{"compound": "amorphous HfSiO4", "system": "reaction Si-O + CH3OH → Si-OCH3 + H-O of one molecule with one Si-O bond, at one 1.6 Å bond picked for a low transition state, with the attacked Si bonded to 4 O, and the leaving O to 1 Si and 1 Hf at an angle of 151° to the bond", "method": "PBE0-D3(BJ) on r2SCAN+rVV10 geometries", "remark": "a learned potential made the glass", "calculated gap of the cell at Γ (before the molecule comes) [eV]": 6.72, "calculated gap of the cell at Γ (with the molecule beside it, before it reacts) [eV]": 6.81}
{"compound": "non-crystalline La2Si2O7", "system": "reaction Si-O + H2 → Si-H + H-O of one molecule with one Si-O bond, for one 1.59 Å Si–O bond chosen for a low-energy transition state, attacked Si bonded to 4 O, leaving O bonded to 1 Si and 2 La at 94° and 114° to that bond", "method": "PBE0-D3(BJ) on r2SCAN+rVV10 geometries", "remark": "a learned potential made the glass; the attacked bond doesn't fully break", "calculated gap of the cell at Γ (at the transition state) [eV]": 5.74, "calculated gap of the cell at Γ (in the product) [eV]": 6.53}
{"compound": "carbon-doped oxide (SiCOH) with one CH3 for every three Si (amorphous Si30C10O55H30 model)", "system": "reaction Si-O + H2S → Si-SH + H-O of one molecule with one Si-O bond, for a single site chosen for its low-energy product, bond length 1.63 Å, the Si under attack bound to 3 O and 1 C and the departing O to 2 Si at 151° to that bond", "method": "PBE0-D3(BJ) on r2SCAN+rVV10 geometries", "remark": "the glass is a bond-switching model", "calculated gap of the cell at Γ (before the molecule comes) [eV]": 8.00, "calculated gap of the cell at Γ (with the molecule beside it, before it reacts) [eV]": 6.26, "calculated gap of the cell at Γ (at the transition state) [eV]": 6.07, "calculated gap of the cell at Γ (in the product) [eV]": 6.93}
{"compound": "non-crystalline Hf2Si2O5N2", "system": "reaction Si-N + H2 → Si-H + H-N of one molecule with one Si-N bond, at one 1.68 Å bond picked for a low transition state, with the attacked Si bonded to 2 O and 2 N, and the leaving N to 2 Si and 1 Hf at angles of 121° and 128° to the bond", "method": "PBE0-D3(BJ) on r2SCAN+rVV10 geometries", "remark": "a learned potential made the glass; the attacked bond doesn't fully break", "calculated gap of the cell at Γ (at the transition state) [eV]": 5.41, "calculated gap of the cell at Γ (in the product) [eV]": 5.19}
{"compound": "non-crystalline SnO2", "system": "reaction Sn-O + H2O → Sn-OH + H-O of one molecule with one Sn-O bond, one bond chosen as representative, 2.22 Å long, coordination 7 O at the attacked Sn and 3 Sn at the leaving O, angles to the bond at that O 113° and 139°", "method": "PBE0-D3(BJ) on r2SCAN+rVV10 geometries", "remark": "a learned potential made the glass", "calculated gap of the cell at Γ (before the molecule comes) [eV]": 2.87, "calculated gap of the cell at Γ (with the molecule beside it, before it reacts) [eV]": 2.86}
{"compound": "non-crystalline SrTiO3", "system": "reaction Ti-O + HCl → Ti-Cl + H-O of one molecule with one Ti-O bond, one representative bond, r = 1.8 Å, attacked atom Ti (neighbors O ×4), leaving atom O (neighbors Ti ×1, Sr ×3, angles to the bond 109°/114°/124°)", "method": "r2SCAN+rVV10", "remark": "a learned potential made the glass; the molecule falls apart with no barrier; the attacked bond doesn't fully break", "calculated gap of the cell at Γ (in the product) [eV]": 3.50}
{"compound": "phosphosilicate glass with one P to eight Si (modelled as Si32P4O74)", "system": "reaction P-O + H2S → P-SH + H-O of one molecule with one P-O bond, at one 1.55 Å bond picked as typical, with the attacked P bonded to 4 O, and the leaving O to 1 P and 1 Si at an angle of 152° to the bond", "method": "PBE0-D3(BJ) on r2SCAN+rVV10 geometries", "remark": "the glass is a bond-switching model; the highest of 2 saddles; a higher saddle may lie on the way", "calculated gap of the cell at Γ (at the transition state) [eV]": 7.09}
{"compound": "non-crystalline SiOₓ of composition x = 1.75 (Si40O70 cell)", "system": "reaction Si-O + HBr → Si-Br + H-O of one molecule with one Si-O bond, one representative reaction site, 1.63 Å bond, target Si linked to 3 O and 1 Si, leaving-group O linked to 2 Si at 147° to that bond", "method": "r2SCAN+rVV10", "remark": "the glass is a bond-switching model; the attacked bond doesn't fully break; a higher saddle may lie on the way", "calculated gap of the cell at Γ (at the transition state) [eV]": 4.63}
{"compound": "amorphous hydrogenated silicon carbonitride (a-SiCN:H) containing 21 at.% hydrogen (Si46N32C26H28 model)", "system": "reaction Si-C + HCl → Si-Cl + H-C of one molecule with one Si-C bond, representative Si–C bond (1.92 Å) at an Si with 1 H, 1 N and 2 C neighbours, the leaving C having 4 Si neighbours at 97°, 111° and 119° to it", "method": "PBE0-D3(BJ) on r2SCAN+rVV10 geometries", "remark": "the glass is a bond-switching model; this glass's gap and easiest reactions may be those of defects; the molecule splits at another bond first", "calculated gap of the cell at Γ (in the product) [eV]": 4.61}
{"compound": "organosilicate glass (SiCOH) with one methyl group to each Si (modelled as Si22C22O33H66)", "system": "reaction Si-CH3 + H2S → Si-SH + CH4 of one molecule with one Si-CH3 bond, at one 1.84 Å bond picked for a low transition state, with the attacked Si bonded to 3 O and 1 C, and the leaving C to 3 H and 1 Si at angles of 111°, 111° and 112° to the bond", "method": "PBE0-D3(BJ) on r2SCAN+rVV10 geometries", "remark": "the glass is a bond-switching model", "calculated gap of the cell at Γ (before the molecule comes) [eV]": 7.60, "calculated gap of the cell at Γ (with the molecule beside it, before it reacts) [eV]": 7.05, "calculated gap of the cell at Γ (at the transition state) [eV]": 5.95, "calculated gap of the cell at Γ (in the product) [eV]": 6.90}
{"compound": "non-crystalline In2O3", "system": "reaction In-O + CH3OH → In-OCH3 + H-O of one molecule with one In-O bond, site: one bond selected for low TS energy, length: 2.24 Å, attacked In neighbours: 5 O, leaving O neighbours: 4 In, angles to the bond at O: 97°, 101°, 135°", "method": "PBE0-D3(BJ) on r2SCAN+rVV10 geometries", "remark": "a learned potential made the glass; the molecule falls apart with no barrier", "calculated gap of the cell at Γ (in the product) [eV]": 2.90}
{"compound": "a-C:H (36 at.% H, C96H54)", "system": "reaction C=C + HBr → C(Br)-CH of one molecule with one C=C bond, at one 1.37 Å bond picked for a low product, with the attacked C bonded to 1 H and 2 C, and the double bond's other C to 3 C at angles of 108° and 127° to the bond", "method": "PBE0-D3(BJ) on r2SCAN+rVV10 geometries", "remark": "the glass is a bond-switching model; the highest of 2 saddles", "calculated gap of the cell at Γ (at the transition state) [eV]": 3.43}
{"compound": "non-crystalline InGaZnO4", "system": "reaction In-O + HF → In-F + H-O of one molecule with one In-O bond, for cleavage of one typical In–O bond of length 2.26 Å, In center bound to 6 O, departing O bound to 2 Zn and 2 In, angles at O of 90°, 99° and 132° to the bond", "method": "PBE0-D3(BJ) on r2SCAN+rVV10 geometries", "remark": "a learned potential made the glass", "calculated gap of the cell at Γ (before the molecule comes) [eV]": 3.42}
{"compound": "non-crystalline TeO2", "system": "reaction Te-O + H2O → Te-OH + H-O of one molecule with one Te-O bond, at one Te–O–Te linkage of 129°, 1.88 Å breaking bond selected for a low-energy final state, target Te bonded to 3 O, leaving O to 2 Te", "method": "PBE0-D3(BJ) on r2SCAN+rVV10 geometries", "remark": "a learned potential made the glass; the molecule splits at another bond first; the attacked bond doesn't fully break", "calculated gap of the cell at Γ (in the product) [eV]": 4.49}
{"compound": "amorphous CaMgSi2O6", "system": "reaction Mg-O + NH3 → Mg-NH2 + H-O of one molecule with one Mg-O bond, at one 1.97 Å bond picked for a low product, with the attacked Mg bonded to 4 O, and the leaving O to 1 Si and 2 Mg at angles of 112° and 125° to the bond", "method": "PBE0-D3(BJ) on r2SCAN+rVV10 geometries", "remark": "a learned potential made the glass; the attacked bond doesn't fully break", "calculated gap of the cell at Γ (at the transition state) [eV]": 6.41, "calculated gap of the cell at Γ (in the product) [eV]": 6.17}
{"compound": "non-crystalline MgAl2O4", "system": "reaction Al-O + HF → Al-F + H-O of one molecule with one Al-O bond, for one 1.84 Å Al–O bond chosen for a low-energy transition state, attacked Al bonded to 5 O, leaving O bonded to 2 Al and 1 Mg at 94° and 141° to that bond", "method": "r2SCAN+rVV10", "remark": "a learned potential made the glass; the attacked bond doesn't fully break", "calculated gap of the cell at Γ (at the transition state) [eV]": 4.15, "calculated gap of the cell at Γ (in the product) [eV]": 4.02}
{"compound": "non-crystalline Zr2Al2O7", "system": "reaction Zr-O + HBr → Zr-Br + H-O of one molecule with one Zr-O bond, reacting bond 2.17 Å long, chosen for low transition-state and product energies, attacked atom Zr bonded to 7 O, leaving atom O bonded to 1 Al and 2 Zr, angles 99° and 138° to the bond", "method": "PBE0-D3(BJ) on r2SCAN+rVV10 geometries", "remark": "a learned potential made the glass", "calculated gap of the cell at Γ (before the molecule comes) [eV]": 5.81}
{"compound": "amorphous GeSe2", "system": "reaction Se-Se + HCl → Se-Cl + H-Se of one molecule with one Se-Se bond, at one 2.44 Å bond picked as typical, with the attacked Se bonded to 1 Ge and 1 Se, and the leaving Se to 1 Ge and 1 Se at an angle of 93° to the bond", "method": "PBE0-D3(BJ) on r2SCAN+rVV10 geometries", "remark": "a learned potential made the glass", "calculated gap of the cell at Γ (before the molecule comes) [eV]": 2.39, "calculated gap of the cell at Γ (with the molecule beside it, before it reacts) [eV]": 2.38, "calculated gap of the cell at Γ (in the product) [eV]": 2.37}
{"compound": "amorphous GeS2", "system": "reaction S-S + HCl → S-Cl + H-S of one molecule with one S-S bond, at one 2.05 Å bond picked for a low transition state, with the attacked S bonded to 1 S and 1 Ge, and the leaving S to 1 S and 1 Ge at an angle of 100° to the bond", "method": "r2SCAN+rVV10", "remark": "a learned potential made the glass", "calculated gap of the cell at Γ (before the molecule comes) [eV]": 1.96, "calculated gap of the cell at Γ (with the molecule beside it, before it reacts) [eV]": 1.95}
{"compound": "sp²-bonded amorphous BN", "system": "reaction B-N + H2S → B-SH + H-N of one molecule with one B-N bond, one bond chosen as representative, 1.51 Å long, coordination 3 N at the attacked B and 3 B at the leaving N, angles to the bond at that N 102° and 125°", "method": "PBE0-D3(BJ) on r2SCAN+rVV10 geometries", "remark": "the glass is a bond-switching model; the highest of 3 saddles; a higher saddle may lie on the way", "calculated gap of the cell at Γ (at the transition state) [eV]": 4.24}
{"compound": "Si52N56H16 model of Si-rich a-SiN:H with 13% hydrogen content", "system": "reaction Si-Si + HCl → Si-Cl + H-Si of one molecule with one Si-Si bond, a single Si–Si bond, 2.6 Å, chosen for a low product, whose attacked Si has 2 N and 2 Si nearest neighbours and whose leaving Si has 1 N and 3 Si at angles of 109°, 112° and 126° to it", "method": "PBE0-D3(BJ) on r2SCAN+rVV10 geometries", "remark": "the glass is a bond-switching model; the molecule splits at another bond first", "calculated gap of the cell at Γ (in the product) [eV]": 4.17}
{"compound": "amorphous SiBCN containing 8 atomic percent hydrogen (modeled as Si28B24N54C8H10)", "system": "reaction B-N + CH3OH → B-OCH3 + H-N of one molecule with one B-N bond, single site chosen for low TS energy: bond length 1.46 Å, attacked B bound to 2 N and 1 C, leaving N bound to 1 B and 2 Si at 109° and 114° to the reacting bond", "method": "r2SCAN+rVV10", "remark": "the glass is a bond-switching model; this glass's gap and easiest reactions may be those of defects; the attacked bond doesn't fully break", "calculated gap of the cell at Γ (at the transition state) [eV]": 2.95, "calculated gap of the cell at Γ (in the product) [eV]": 2.94}
{"compound": "non-crystalline TiO2", "system": "reaction Ti-O + H2S → Ti-SH + H-O of one molecule with one Ti-O bond, for cleavage of one 1.88 Å bond selected for a low transition-state energy, where the attacked Ti has 6 O neighbors and the departing O has 3 Ti neighbors, with angles of 94° and 131° to the bond at that O", "method": "PBE0-D3(BJ) on r2SCAN+rVV10 geometries", "remark": "a learned potential made the glass", "calculated gap of the cell at Γ (before the molecule comes) [eV]": 4.97, "calculated gap of the cell at Γ (with the molecule beside it, before it reacts) [eV]": 4.34}
{"compound": "amorphous SiOCN containing 11 atomic percent hydrogen (modeled as Si40O40N18C10H14)", "system": "reaction Si-N + H2S → Si-SH + H-N of one molecule with one Si-N bond, at one 1.74 Å bond picked for a low transition state, with the attacked Si bonded to 1 O, 1 N and 2 C, and the leaving N to 1 H and 2 Si at angles of 113° and 121° to the bond", "method": "r2SCAN+rVV10", "remark": "the glass is a bond-switching model; the attacked bond doesn't fully break", "calculated gap of the cell at Γ (at the transition state) [eV]": 3.58, "calculated gap of the cell at Γ (in the product) [eV]": 4.00}
{"compound": "non-crystalline MgSiO3", "system": "reaction Mg-O + H2 → Mg-H + H-O of one molecule with one Mg-O bond, one typical site with d(Mg–O) = 2.03 Å, CN(attacked Mg) = 5 O, CN(leaving O) = 1 Si + 2 Mg, angles at O = 121° and 124° to this bond", "method": "PBE0-D3(BJ) on r2SCAN+rVV10 geometries", "remark": "a learned potential made the glass", "calculated gap of the cell at Γ (before the molecule comes) [eV]": 6.20, "calculated gap of the cell at Γ (with the molecule beside it, before it reacts) [eV]": 6.24, "calculated gap of the cell at Γ (at the transition state) [eV]": 5.63, "calculated gap of the cell at Γ (in the product) [eV]": 5.57}
{"compound": "amorphous GeSe", "system": "reaction Ge-Se + H2O → Ge-OH + H-Se of one molecule with one Ge-Se bond, at one 2.37 Å bond picked as typical, with the attacked Ge bonded to 2 Se and 2 Ge, and the leaving Se to 2 Ge at an angle of 107° to the bond", "method": "r2SCAN+rVV10", "remark": "a learned potential made the glass", "calculated gap of the cell at Γ (before the molecule comes) [eV]": 0.90, "calculated gap of the cell at Γ (with the molecule beside it, before it reacts) [eV]": 0.84, "calculated gap of the cell at Γ (in the product) [eV]": 0.86}